Crystal, Symmetry, Case, Theory, Remark, Cd 3d core-level binding energy shift from the defect-free crystal [eV]
zinc-blende CdTe, F-43m, "P–H defect pair (P_Te–H_i), charge 0, atom: Cd with 1 P at 2.54 Å and 3 Te at 2.87 Å, 2.5 Å from the defect", PBEsol ΔSCF on r2SCAN geometries, "such values missed their lab check, which had only other elements", -0.15